When orthorhombic Hg(ClO₃)(OH) in Pbcm is calculated with r2SCAN+rVV10, the principal component of the electric field gradient at the hydrogen site is 3.13 ×10²¹ V/m², the EFG asymmetry parameter η at the H site is 0.11, the H quadrupolar coupling magnitude is 0.216 MHz, the position of the highest-frequency peak in the hydrogen NQR spectrum is 0.168 MHz, the principal component of the electric field gradient at the chlorine site is -28.8 ×10²¹ V/m² and the EFG asymmetry parameter η at the Cl site is 0.02.